Simulation summary

Sn6C5Ge (P3m1, no. 156), under an applied pressure of 4 GPa | PBE+D3 | density of electronic states g(E) within roughly 0.4 eV on either side of the Fermi level 0.158 states/eV per atom
MgSO4 (Cmcm), -1.5% biaxial strain in the (001) plane, other dimensions held | GGA-PBEsol (remark: doubtful) | direction-averaged hole mass m_h (harmonic mean) 1.986 m_0
CdHg4S5 (R3m, no. 160) | PET-MAD-S 1.6 (machine-learned potential) | bulk modulus K 55 GPa
B2 NiMn (Pm-3m), on the lattice of NiGa | r²SCAN | density of electronic states g(E) within roughly 0.2 eV on either side of the Fermi level 0.573 states/eV per atom | mean magnitude of the group velocity on the Fermi surface 3.878 10⁵ m/s | DOS spin polarization near E_F -43.79 % | largest on-site spin moment 3.684 μB
CoPtNi2 (Pmmm, no. 47) | MACE-MPA-0 (machine-learned potential) | heat of formation -0.03 eV/atom
Al2BP3 (P3m1, no. 156) | DFT-LDA | calculated VBM–CBM gap 0.86 eV
Hf2Ni2Sn (P4/mbm, no. 127), uniaxial strain ε = +0.75% along [100] | GGA-PBE | c-axis lattice parameter 3.386 angstrom | ρ 11.56 g/cc | average distance from each atom to its closest neighbor 2.638 angstrom | shortest Ni–neighbor distance in the first coordination shell 2.521 angstrom | longest Ni–X distance (X = first-shell neighbor) 2.815 angstrom | mean transverse strain ε_trans -0.255 %
Pt5PdGe2Si (Amm2), +3% uniaxial strain along [010], other dimensions held | GGA-PBEsol | density of electronic states g(E) within roughly 0.2 eV on either side of the Fermi level 0.224 states/eV per atom | strain energy per atom 10.93 meV atom⁻¹ | uniaxial stress σ (positive in tension) 7.657 GPa
SnSi3 (R3m, no. 160) | GFN1-xTB (tight binding) | atomic volume 24.1 Å³/atom
manganese(II) selenide (MnSe) (I-4m2, no. 119), under biaxial strain of -3.6% in the (110) plane, other dimensions fixed | GGA-PBE | total magnetic moment per atom 0.00 μB/atom
BST 50/50 (BaSrTi2O6) (P4mm, no. 99), uniaxial strain ε = -1.2% along [100] | r2SCAN+D3(BJ) | atomic volume 12.2 Å³/atom
KScTi2O6 (Pmm2, no. 25) | GGA-PBEsol (remark: doubtful) | direction-averaged hole mass m_h (harmonic mean) 2.244 m_0
MgCuSn2H6 (Amm2) | rev-vdW-DF2 | heat of formation 0.25 eV/atom
HfZr2TaO8 (P-4m2, no. 115), under biaxial strain of -3% in the (100) plane, other dimensions fixed | DFT-LDA (remark: doubtful) | density of electronic states g(E) within roughly 0.4 eV on either side of the Fermi level 0.299 states/eV per atom
Zn2SeTe (P-4m2, no. 115) | GGA-PBEsol | atomic volume 25.1 Å³/atom
Ta2AsP (Imm2, no. 44), ε_biax = -0.75% in the (001) plane | TPSS | calculated VBM–CBM gap 0.00 eV